1. Al3Cs2F12K (R-3m, no. 166): r²SCAN E_form -3.7 eV/atom
2. Li9Sm3Tl4 (C2): r²SCAN E_form -0.3 eV/atom
3. orthorhombic barium metaplumbate: r²SCAN E_form -1.9 eV/atom
4. BiNaPt (P4/nmm, no. 129): r²SCAN E_form -0.3 eV/atom
5. SbSeTeTl (Pm, no. 6): r²SCAN+rVV10 E_form -0.3 eV/atom
6. argyrodite INa6PS5: r²SCAN+rVV10 E_form -1.1 eV/atom
7. AlAs2RbS5 (C2, no. 5): r²SCAN+rVV10 E_form -0.8 eV/atom
8. Be5N10P4 (Cm, no. 8): GGA-PBE E_form -0.8 eV/atom